compound; case; method; remark; result
interstitial H near the interface of SiO2 on the polar faces of 4H-SiC (model 3); 0.1 Å into the amorphous SiO2 from interface 2, the C face, (000-1), of 4H-SiC against SiO2, bonded to 1 C at charge +1, bonded to 1 Si at charge -1; DFT-HSE06; "one site in one model; its depth differs with its charge; this method missed its lab check"; "trap energy ET − EV for the +1/-1 transition, with EV of 4H-SiC 2.28 eV; depth of the +1/-1 charge transition level below the conduction band edge of 4H-SiC 0.85 eV; thermodynamic transition level ε(+1/-1) relative to the valence band maximum of amorphous SiO2 4.91 eV; trap level (+1/-1) below EC of a-SiO2 2.56 eV"
interstitial carbon close to the interface of Al2O3 with the (0001) face of 4H-SiC; 1.7 Å into the amorphous Al2O3 from interface 2, the C face, (000-1), of 4H-SiC against Al2O3, bonded to 1 Al + 2 O at charge 0, bonded to 2 Al + 1 O at charge -4; DFT-r2SCAN; "one site in one model; includes a wider rearrangement of the stack; its rebonding leaves an atom further out short of a bond; involves a charge that breaks a bond of the interface's own; the defect moves or rebonds away from this site; not converged with the cell's size; the same calculation in HSE06 missed its lab check"; "trap energy ET − EV for the 0/-1 transition, with EV of 4H-SiC 0.55 eV; trap energy ET − EV for the -1/-2 transition, with EV of 4H-SiC 0.84 eV"